1. dissociation step *RuH(PF2)(PF3)2 → *RuH(PF2)(PF3) + *PF3 on the (0001) facet of Ru: rev-vdW-DF2 (remark: this method missed its lab check; an earlier saddle may be higher) reaction barrier measured from the adsorbed reactant 0.62 eV
2. elementary step CH3CC* + * → CH2CC* + H* on Mo(110): RPBE//rev-vdW-DF2 reaction barrier measured from the adsorbed reactant 0.83 eV